{"formula": "Ca5Hg3", "sg": "Fmmm", "xc": "AM05", "electronic density of states near the Fermi level (within about 0.4 eV) [states/eV per atom]": 0.859}
{"formula": "Sc3InAl4N8", "sg": "Pm", "case": "neutral Al vacancy (site 3 of 4), 48-atom cell", "xc": "HSE06", "average outward relaxation of the first-neighbor shell around the defect [Å]": 0.259, "largest displacement of a host atom [Å]": 0.302}
{"formula": "PtVMoSe6", "sg": "Cm", "xc": "rVV10", "formation energy from the elements [eV/atom]": -0.46}
{"formula": "InSbGeTe4", "sg": "R3m", "case": "freestanding sheet, 1 layer", "xc": "SCAN", "remark": "doubtful", "electron affinity (EA) [eV]": 4.41}
{"formula": "Ba2Ir3O9", "sg": "I23", "case": "substitutional strontium impurity at the barium site, 1 in 4", "xc": "HSE06", "electronic density of states near the Fermi level (within about 0.4 eV) [states/eV per atom]": 0.332}
{"formula": "Ca3Pt2Ga9", "sg": "C2/m", "xc": "r²SCAN", "unit cell dimension a [Å]": 13.16, "length of lattice vector b [Å]": 9.914, "lattice constant c [Å]": 4.255}
{"formula": "ZnIn3AsTe4", "sg": "P1", "xc": "DD-r2SCANH", "computed maximum bandgap in the neighbourhood of the Fermi energy [eV]": 1.621, "computed electronic gap between occupied and empty levels [eV]": 1.621}
{"formula": "Sc3Pt2Ag3", "sg": "P-62m", "xc": "r2SCAN+SOC", "remark": "doubtful: it includes the strain energy of another functional's geometry", "formation energy from the elements [eV/atom]": -0.75}
{"formula": "Mo2Ru4CuAl", "sg": "R-3m", "case": "(11-20) surface, 10.6 Å film", "xc": "GGA-PBEsol", "surface energy per unit area [J/m²]": 2.78}
{"formula": "Y2Au", "sg": "Pnma", "xc": "HSE06", "electronic density of states near the Fermi level (within about 0.4 eV) [states/eV per atom]": 0.649}
{"formula": "SrAg5Se4", "sg": "Immm", "case": "(100) surface, 8.4 Å film", "xc": "HSE06", "computed minimum direct energy gap [eV]": 1.227}
{"formula": "Co8Al3Si5", "sg": "P1", "xc": "N12", "remark": "doubtful: it includes the strain energy of another functional's geometry", "formation energy from the elements [eV/atom]": -0.77}